Computed values

Calculations on PdMgLiSb [F-43m] (r2SCAN-relaxed structure) with r²SCAN + Boltzmann transport with a constant mean free path (remark: this method missed its lab check; the lattice has imaginary phonons at 295 K in one or more functionals; the bands' parts of the mean Hall coefficient nearly cancel, so unequal scattering could change even its sign) yield an ordinary RH (295 K, B → 0) of 7.77 ×10⁻¹⁰ m³/C.